With MACE-MPA-0 (machine-learned potential), we obtain for HfZr2MoC2N2 (Cm) (1 + 1 superlattice) a bulk elastic modulus of 202 GPa.
Calculations on HfZrV2Si2Ge2 (#25) (m/n superlattice, m = 1, n = 1) with MACE-MPA-0 (machine-learned potential) (remark: doubtful: it relaxed to a cell whose proportions differ from the given one's by over 8%) yield a bulk elastic modulus of 112 GPa.
With MACE-MPA-0 (machine-learned potential), we obtain for CoNiTe4 (P-3m1) (1 + 1 superlattice) a bulk elastic modulus of 48 GPa.
Calculations on Ga3AlSb2As2 (Amm2) (1 + 1 superlattice) with PET-MAD-S 1.6 (machine-learned potential) yield a bulk elastic modulus of 57 GPa.
With PET-OMat-S (machine-learned potential), we obtain for half-Heusler TiNiGe (F-43m) a bulk elastic modulus of 145 GPa.
With EAM (force field), we obtain for TaMoW6 (#166) (m/n superlattice, m = 1, n = 1) a bulk elastic modulus of 287 GPa.
With GGA-PBE, we obtain for CuAu-ordered Ga2AsP (#115) (m/n superlattice, m = 1, n = 1) a bulk elastic modulus of 68 GPa.
Calculations on PdNiGeSi (#25) with SevenNet-0 (machine-learned potential) yield a bulk elastic modulus of 177 GPa.
With GGA-PBE, we obtain for InAlGaN3 (Pmm2) (1 + 1 superlattice) a bulk elastic modulus of 159 GPa.
With EAM (force field), we obtain for CoNiCu2 (#10) (m/n superlattice, m = 1, n = 1) a bulk elastic modulus of 141 GPa.
With PET-OMAD-S (machine-learned potential), we obtain for Pb2CSn (#156) a bulk elastic modulus of 46 GPa.
With PET-OMat-S (machine-learned potential), we obtain for AgYTe2 (#122) a bulk elastic modulus of 34 GPa.
Calculations on InGaNAs (#7) (m/n superlattice, m = 2, n = 2) with MACE-MPA-0 (machine-learned potential) yield a bulk elastic modulus of 72 GPa.
With LDA, we obtain for Cd3HgSe2Te2 (P3m1) a bulk elastic modulus of 50 GPa.
Calculations on Ba2Ag2BiAs (#164) (m/n superlattice, m = 2, n = 2) with GGA-PBEsol yield a bulk elastic modulus of 45 GPa.
With PET-OMat-S (machine-learned potential), we obtain for Ta3Nb3Sb2 (#148) (m/n superlattice, m = 2, n = 2) a bulk elastic modulus of 165 GPa.